First-principles data

Crystal  Space group  Case  Theory  Remark  Result
Zr2Co2Al  P4/mbm, no. 127  -  DFT (LDA)  -  calculated band-gap energy 0.00 eV
Fe2PtCo6  C2/m, no. 12  -  DFT-PBEsol  -  mass density 10.90 g/cc; mean NN distance 2.443 Å; cell parameter a 7.954 Å; b-axis length 3.541 Å; c 7.544 Å; conventional-cell β 108.7 deg
RhPd8 (110)  I4/mmm, no. 139  17.4 Å thick film  DFT-HSE06  -  work function φ 5.09 eV
SnGe7Se7Te  Pmm2, no. 25  -  DFT-r2SCAN  -  cell parameter a 3.937 Å; b-axis length 11.54 Å; c 8.688 Å
RbKBrI  P4/mmm  -  DFT-PBEsol  -  cell parameter a 4.892 Å; c 7.034 Å
4H-niobium diselenide  -  hafnium on the niobium site (site 3 of 3), substitution level 1/12  BEEF-vdW  -  mean density of states in a window of roughly ±0.4 eV centred on EF 0.729 states/eV per atom
Co5Cu2 (100)  Immm, no. 71  3.7 Å thick film  DFT-PBEsol  -  net magnetization 1.29 μ_B/atom
Cu4Ga3AlO8  P2/m, no. 10  lead on the copper site (site 1 of 2), substitution level 1/8  DFT-r2SCAN  -  calculated largest energy gap near the Fermi level 0.228 eV; calculated energy separation between the highest filled and lowest empty states 0.000 eV
TaMo5 (11-20)  P-3m1, no. 164  8.9 Å thick film  DFT-HSE06  -  work function φ 4.65 eV
Mg3MoN4 (001)  C2/m, no. 12  12.1 Å thick film  AM05  -  ionization potential (IP) 3.99 eV
HfTeH2  R3m, no. 160  -  DFT-PBEsol  -  formation energy from the elements -0.60 eV atom⁻¹
SnS2 (tin disulfide)  I41/amd, no. 141  sodium on the tin site, substitution level 1/8  LAK  doubtful: it includes the strain energy of another functional's geometry  substitutional energy 1.59 eV